Calculated properties

| crystal | case | theory | remark | transition-state energy relative to the gas-phase reactant [eV] |
|---|---|---|---|---|
| reaction Ru(EtCp)2* → Ru(cyclo[C(CHCH3)CHCHCHCH])(EtCp)* + H* on Ru(0001) precovered with 3.8 CO per nm² | cell cross-section 1.59 nm^2 | optB88-vdW//rev-vdW-DF2 | the same calculation in rev-vdW-DF2 missed its lab check on clean surfaces' barriers; any barrier to entering the layer is left out | -1.30 |